DFT results

ordered W<sub>0.5</sub>Mo<sub>0.5</sub>S<sub>0.5</sub>Se<sub>1.5</sub> [P2<sub>1</sub>/m, monoclinic], at p = 1 GPa by rev-vdW-DF2 -> harmonic mean of the directional hole effective masses 0.891 m_e
C<sub>10</sub>H<sub>7</sub>Sb<sub>3</sub> [P-1, triclinic] by r2SCAN+D3(BJ) (remark: doubtful) -> harmonic mean of the directional hole effective masses 0.700 m_e
RbAlHf<sub>2</sub>O<sub>6</sub> [P4/mmm, tetragonal] by DFT-PBEsol (remark: doubtful) -> harmonic mean of the directional hole effective masses 2.513 m_e
NaLiZnS2 [P3m1] by rSCAN -> harmonic mean of the directional hole effective masses 0.792 m_e
C<sub>26</sub>H<sub>10</sub>N<sub>4</sub>S<sub>4</sub> [P-1, triclinic] by rVV10 (remark: doubtful) -> harmonic mean of the directional hole effective masses 3.062 m_e
Ba2AlAgO4 [P4/mmm] by DFT-PBEsol (remark: doubtful) -> harmonic mean of the directional hole effective masses 1.458 m_e
CsSbF<sub>4</sub> [C2, monoclinic] by SCAN+rVV10 (remark: doubtful) -> harmonic mean of the directional hole effective masses 4.825 m_e
Ga<sub>5</sub>Sb<sub>2</sub>AsS<sub>3</sub> [Pmm2, orthorhombic] by DFT-PBEsol (remark: doubtful: the gap is so narrow that the bands may be inverted) -> harmonic mean of the directional hole effective masses 0.192 m_e
Cd2Mn2SSe3 [P1], +2.4% uniaxial strain along [001] by DFT-r2SCAN -> harmonic mean of the directional hole effective masses 0.692 m_e, maximum spin magnetic moment on a single atom 4.396 μ_B, strain energy E<sub>s</sub> 2.086 meV per atom, applied uniaxial stress (σ > 0 for tension) 1.104 GPa
Ba3Sc2Cu2O5S2 [I4/mmm], -1% biaxial strain in the (110) plane by DFT-PBEsol -> harmonic mean of the directional hole effective masses 1.094 m_e, strain energy E<sub>s</sub> 2.015 meV per atom, mean in-plane stress σ<sub>∥</sub> (positive = tensile) -1.825 GPa
NaLaCu2I6 [R-3] by LDA+U -> harmonic mean of the directional hole effective masses 0.740 m_e
GaSeBr<sub>7</sub> [Pc, monoclinic], uniaxial strain ∥ [100]: -1% by r2SCAN+D3(BJ) -> harmonic mean of the directional hole effective masses 2.759 m_e
CsBrCl2 [P63/mmc], +1% biaxial strain in the (0001) plane by DFT-PBEsol (remark: doubtful) -> harmonic mean of the directional hole effective masses 2.105 m_e
InCdCrBr<sub>6</sub> [P312, trigonal] by mTASK -> harmonic mean of the directional hole effective masses 0.360 m_e, maximum spin magnetic moment on a single atom 3.422 μ_B
ScZn<sub>3</sub>AlO<sub>6</sub> [R3m, rhombohedral], at p = 1.5 GPa by DFT-PBEsol -> harmonic mean of the directional hole effective masses 1.091 m_e
C<sub>18</sub>H<sub>4</sub>F<sub>4</sub>N<sub>4</sub>S<sub>4</sub> [P-1, triclinic], at p = 3 GPa by rVV10 -> harmonic mean of the directional hole effective masses 1.389 m_e
Ag<sub>2</sub>HfS<sub>2</sub>Se [C2/m, monoclinic] by DFT-PBEsol -> harmonic mean of the directional hole effective masses 0.552 m_e
C6Al2Cl10N2S4 [P-1], at 4.5 GPa by r2SCAN+D3(BJ) (remark: doubtful) -> harmonic mean of the directional hole effective masses 4.353 m_e
Rb<sub>2</sub>HfCl<sub>4</sub>Br<sub>2</sub> [C2/m, monoclinic], fixed Cs<sub>2</sub>HfCl<sub>4</sub>Br<sub>2</sub> cell by DFT-HSE06 (remark: doubtful) -> harmonic mean of the directional hole effective masses 3.179 m_e
C<sub>9</sub>H<sub>6</sub>AuClN<sub>3</sub>PS<sub>3</sub> [P-1, triclinic], at p = 2 GPa by BLYP+D3(BJ) -> harmonic mean of the directional hole effective masses 1.916 m_e
Sr<sub>2</sub>CaHf<sub>3</sub>O<sub>9</sub> [Pm, monoclinic] by vdW-DF3-opt2 (remark: doubtful) -> harmonic mean of the directional hole effective masses 2.696 m_e
GdYO4 [Cm] by DFT-PBEsol -> harmonic mean of the directional hole effective masses 1.347 m_e, maximum spin magnetic moment on a single atom 6.774 μ_B
BSiSbN<sub>4</sub> [R3, rhombohedral] by DFT-r2SCAN -> harmonic mean of the directional hole effective masses 1.547 m_e
C<sub>4</sub>H<sub>20</sub>B<sub>4</sub>Cl<sub>2</sub>N<sub>2</sub>O<sub>6</sub> [P-1, triclinic], ε = +2.4% along [010], all other strain components zero by r2SCAN+D3(BJ) (remark: doubtful) -> harmonic mean of the directional hole effective masses 6.985 m_e
ordered SrZr<sub>0.5</sub>Hf<sub>0.5</sub>O<sub>3</sub> [Fm-3m, cubic], fixed Sr<sub>2</sub>ZrTiO<sub>6</sub> cell by DFT-HSE06 (remark: doubtful) -> harmonic mean of the directional hole effective masses 1.170 m_e
W<sub>2</sub>MoSe<sub>6</sub> [P-6m2, hexagonal], at p = 1.5 GPa by r2SCAN+D3(BJ) -> harmonic mean of the directional hole effective masses 0.855 m_e
TiSiC<sub>2</sub> [Pmc2<sub>1</sub>, orthorhombic] by MS1 -> harmonic mean of the directional hole effective masses 0.537 m_e
MgHg<sub>2</sub>S<sub>3</sub> [Cc, monoclinic] by DFT-PBEsol (remark: doubtful: it relaxed to a cell whose proportions differ from the given one's by over 8%) -> harmonic mean of the directional hole effective masses 0.248 m_e, shear modulus (VRH average) 16.30 GPa, Young's modulus E in the Hill approximation 44.78 GPa, highest Γ-point phonon frequency of the simulation cell 344.5 cm^-1, energy relative to the Imm2 ordering 0.272 meV per atom, Voigt-Reuss-Hill Poisson ratio ν<sub>VRH</sub> 0.373
C<sub>2</sub>H<sub>12</sub>Ga<sub>2</sub>N<sub>2</sub> [P2<sub>1</sub>/c, monoclinic], +2.25% shear, axes [001] and [010] by rMS-RPBEl (remark: doubtful) -> harmonic mean of the directional hole effective masses 4.271 m_e
Cs<sub>3</sub>AuGe<sub>4</sub> [Pmmn, orthorhombic] by DFT-r2SCAN (remark: doubtful) -> harmonic mean of the directional hole effective masses 0.479 m_e
Y<sub>2</sub>Zr<sub>2</sub>S<sub>7</sub> [C2/m, monoclinic] by optPBE-vdW -> harmonic mean of the directional hole effective masses 0.701 m_e
Ta4Os2NiPdSn4 [I-4] by DFT-PBEsol -> harmonic mean of the directional hole effective masses 0.443 m_e